## surface-hydroxylated (0001) α-Al2O3 (areal density of bridging OH = 15.3 nm⁻²), In atom (bonded to 3 C, and to O of the surface) of intact adsorbed InEt3, surface coverage 0.73 nm⁻²
PBEsol ΔSCF on r2SCAN+rVV10 geometries results
remark: its lab check passed, but had no case like this; its calibration, in a metal, may not carry over
In 3d5/2 BE (vs. E_vac of the adsorbate-free surface, one-point calibration to experiment): 448.16 eV